| compound | space group | theory | electron mass within layers [m_e] | electron density of states mass [m_e] | effective density of conduction states at 300 K [per cm³] | distance to the next conduction band of its spin [eV] | hole mass [m_e] | hole mass within layers [m_e] |
|---|---|---|---|---|---|---|---|---|
| C7H6CuN4 | Cmcm, No. 63 | r2SCAN+rVV10 | 36 | 21 | 2.3e+21 | 2.06 | 7.8 | 5.2 |